Simulation summary

## oxygen interstitial (O_i) in a-In-Ga-Zn-O with In:Ga:Zn = 2:1:2, at a site where it rests at charge 0 as a peroxide ion, with O bonded to Zn at 1.99 Å, Zn at 2.05 Å, and O bonded to Ga at 2.10 Å, In at 2.24 Å, Zn at 2.25 Å
DD-PBE0 results
remark: a learned potential made the glass; not checked against measurements, and a related check on crystals missed; one site in one model
(0/2-) charge transition level below the CBM: 1.21 eV

## Si (Fd-3m), Tl replacing Si at the 90° Lomer dislocation, Burgers vector 1/2⟨110⟩, line along ⟨110⟩, glide plane (001), core structure: 5/7 ring, one defect per 15.4 Å of line
r²SCAN results
remark: this method missed its lab check; the crystal between the cell's cores is strongly sheared
binding energy to the dislocation (positive = attractive) at a Fermi level 0.21 eV above the VBM: 1.56 eV
binding energy to the dislocation (positive = attractive) at a Fermi level 0.54 eV above the VBM: 1.56 eV

## Al2O3 on (0001)-oriented GaN, Al atom (bonded to 4 O at 1.66 to 1.92 Å; 2.3 Å from the defect's centre; 4.2 Å into the amorphous Al2O3 from the interface at the N face (000-1) of GaN) at interstitial H (charge +1; 2.1 Å into the amorphous Al2O3 from the interface at the N face (000-1) of GaN) in a stack
HSE06 results
remark: one small model of the interface; the glass has partly ordered; includes a wider rearrangement of the stack
ground-state Al partial charge from intrinsic atomic orbitals: 1.33 e

## zinc blende InP (F-43m), N_P–V_In center, charge -2, spin 1/2, about Cs symmetry, nucleus: In with 4 P at 2.55 to 2.58 Å, 2.55 Å from the atom with the most spin
DD-PBE0 on HSE06 geometries results
remark: the isotropic part lacks core polarization
Fermi contact hyperfine parameter a of ¹¹⁵In: -89.5 MHz
axial component of the ¹¹⁵In hyperfine tensor, (A∥ − a_iso)/2: -1.56 MHz

## amorphous In-Ga-Zn-O (In:Ga:Zn = 3:1:1), O atom (bonded to 2 In and 1 Ga at 1.83 to 2.09 Å), defect-free, melt-quenched sample 7
r2SCAN with semicore states results
remark: such values missed their lab check; a learned potential made the glass
C_Q(¹⁷O): 5.47 MHz

## bilayer of PtSSe (S-Pt-Se from the bottom) in AbC AbC stacking, anion positions in capital letters, lowest atomic plane first
rev-vdW-DF2 results
remark: not checked against measurements
potential step ΔV (upper minus lower vacuum): 1100.8 mV
interlayer shear mode frequency in the rigid-layer approximation: 28.1 1/cm
interlayer breathing mode of rigid layers: 27.0 1/cm

## amorphous In-Zn oxide (In:Zn = 1:1), In atom (bonded to 6 O; 2.70 Å from the defect) at interstitial H (charge +1; as a hydroxyl; nearest metals Zn at 2.2 Å, In at 2.6 Å, In at 2.7 Å, In at 2.7 Å and In at 2.9 Å)
HSE06 on r2SCAN geometries results
remark: such values missed their lab check, which had only other elements; a learned potential made the glass
¹¹⁵In quadrupolar coupling constant C_Q: 177 MHz

## GaSb (F-43m) with N on 3.12% of the Sb sites (5.5×10²⁰ cm⁻³), periodic array of neutral dopants, at the undoped r2SCAN+rVV10 lattice, no spin-orbit coupling
r²SCAN results
remark: not checked against measurements
theoretical forbidden energy gap of the dopant-free host: 0.506 eV

## clean TiN(100) surface, C atom (bonded to 3 H and C; one of 4 alike) of intact adsorbed SiH3(NiPr2), 0.86 nm⁻² coverage
r2SCAN ΔSCF on r2SCAN+rVV10 geometries results
remark: not checked against measurements
C 1s XPS shift, initial-state part (ref. C bonded to 3 H and 1 C in SiH3(NiPr2) gas, Φ of adsorbate-free surface added): 0.00 eV

## hexagonal La2O3, F_O–V_O center, -2 charge state, S = 3/2, on a 6-fold coordinated O site (mean O–La distance 2.73 Å) and a 4-fold one (mean O–La distance 2.39 Å), near-Cs symmetry
PBEsol on HSE06 geometries results
remark: the ground state is unsure
N↑ − N↓ summed over all F atoms: 0.06 electrons
N↑ − N↓ summed over all La atoms: 1.97 electrons
N↑ − N↓ summed over all O atoms: 0.96 electrons

## hydroxylated MgO(111), with 13.1 bridging OH per nm², after replacing 13.1 OH per nm² by Br, 0.92 nm² cell
r2SCAN+rVV10 results
remark: a rebuilt layer, which a real surface needn't reach
q_Mg from Bader analysis before modification, averaged over surface Mg that will bond to 3 added Br: 1.75 e
⟨q_Bader⟩ after modification, surface Mg coordinated by 3 added Br: 1.73 e
mean interatomic distance, prior to modification, along the Mg–O back bonds that stay intact, for surface Mg binding 3 added Br: 2.102 Å
mean interatomic distance along intact Mg–O back bonds in the modified surface, for surface Mg binding 3 added Br: 2.021 Å

## cubic Y2O3 (Ia-3), interstitial H, net spin 1 μB at charge 0 and 0 μB at charge -1, in a metastable form at charge 0
HSE06 results
remark: one charge is never the lowest (negative U)
mass-weighted atomic displacement between the relaxed 0 and -1 charge states: 2.99 amu^½ Å
maximum displacement of any atom between the q = 0 and q = -1 geometries: 0.16 Å

## aqueous cleavage of the Ge-Si bond of Ge(OH)2-Si on an edge of a ten-atom cage cut from silicon and capped with H, as on a (100) face, with Si elsewhere (a cluster model of SiGe) by HF, associative attack at 1 molar etchant, with 3 more water molecules included explicitly
ωB97M-V/SMD//B3LYP-D4 results
remark: this method missed its lab check; ωB97M-V's barriers for Ge and SiGe are far above those from measured etch rates
gas-phase electronic energy component of the Gibbs free energy of activation at 25 °C: 95.0 kJ/mol
continuum solvation component of the Gibbs free energy barrier at 25 °C: -6.4 kJ/mol
zero-point energy contribution to the Gibbs free energy of activation at 25 °C: -10.5 kJ/mol
ΔH‡_thermal (25 °C, excl. ZPE): -0.1 kJ/mol
entropic barrier −TΔS‡ at 25 °C: 50.6 kJ/mol

## α-Al2O3 (R-3c), Cl_O–F_O center, charge -1, spin 1/2, about C1 symmetry, nucleus: Al with 5 O at 1.83 to 2.23 Å, 2.44 Å from the atom with the most spin
r2SCAN on HSE06 geometries results
remark: this charge is never the stable one; the isotropic part lacks core polarization
isotropic component of the aluminum-27 hyperfine interaction: 781 MHz
b(²⁷Al) = (A∥ − A_iso)/2: 28.3 MHz

## adsorbed H2 on IrAl(110) (mixed Al/Ir termination, H precoverage 11.7 nm⁻²), in-plane cell area 1.02 nm²
rev-vdW-DF2 results
remark: this method missed its lab check on clean surfaces
Ead (negative = bound): -0.06 eV

## self-trapped holes (a peroxide at charge +2) in amorphous In-Ga oxide (In:Ga = 1:5), on atoms within a few Å of an O site at the top of the valence band, originally bonded to Ga at 1.77 Å, Ga at 1.78 Å, Fermi level at the conduction band minimum, against the perfect film
HISS results
remark: a learned potential made the glass; not checked against measurements, and a related check on crystals missed; a single hole may be bound too weakly; one site in one model
formation energy in charge state +1: 2.81 eV